Al2O3, (100)-oriented film, about 12 Å thick, with gallium in place of the outermost aluminum | AM05 | electron affinity 3.4 eV
KMo3S3 (P6_3/m, No. 176), W substituting for Mo (W_Mo), x_W = 8.33% | DFT (PBEsol) | computed electronic gap between occupied and empty levels 0.000 eV
rock-salt NbC (Fm-3m, No. 225), (001)-oriented surface, 11.1 Å thick | DFT (PBEsol) | density of states within about 0.2 eV of the Fermi energy 0.357 states/eV per atom
Zn2HfSnO6 (R3, No. 146) | TASK | hole effective mass mh* harmonically averaged over directions 3.239 m₀
InGa4YN6 (P3m1), As substituting for N (site 3 of 6), 1 in 18 | DFT (PBEsol) | substitution energy 1.0 eV
In3GaAs2Sb2 (Cm) | DFT (PBE) | volume 31 Å³/atom
Na3AgIn2 (Fd-3m) | AM05 (remark: doubtful: it includes the strain energy of another functional's geometry) | E_f -0.1 eV/atom
Ga3P2Sb (Imm2, No. 44), (010)-oriented surface, 12.2 Å thick | RPBE | E_vac − E_VBM 4.4 eV
tetragonal ZrO2, (100)-oriented surface, 5.4 Å thick | BLYP | electron affinity 2.2 eV; vs experiment: ZrO2 (phase not stated): electron affinity = 2.4 eV
layered hexagonal AlN (P6_3/mmc, No. 194), Ge substituting for Al (Ge_Al), substituted fraction x = 1/16 | DFT (PBE) (remark: doubtful: it includes the strain energy of another functional's geometry) | substitution energy 4.9 eV
BiSbSe2Te, neutral Se vacancy (next to 2 Bi and 1 Sb) in a sheet, 20-atom cell | DFT (PBEsol) | geometric thickness (center to center of the outermost atoms) 7.167 Å | mean radial displacement of the defect's first coordination shell (positive outward) -0.056 Å | maximum host-atom displacement Δr_max 0.161 Å
Sb4Se3Te3 (P2/m, No. 10) | r²SCAN+rVV10 | average interlayer distance d 10.15 Å
BaSrGa3Al (P3m1, No. 156), (11-20)-oriented surface, 8.8 Å thick | DFT (PBEsol) | computed VBM–CBM gap 0.0 eV
Ga6AsP2Sb3 (P31m, No. 157), (10-10)-oriented surface, 12.5 Å thick | DFT (r2SCAN) (remark: doubtful: it includes the strain energy of another functional's geometry) | γ_surf 0.4 J m⁻²
Pt2GeSi (Pmc2_1, No. 26) | PET-OMAD-S (machine-learned potential) | B0 173 GPa
ZrTiSi2 (Pmn2_1, No. 31) | DFT (PBEsol) | density of states within about 0.2 eV of the Fermi energy 0.289 states/eV per atom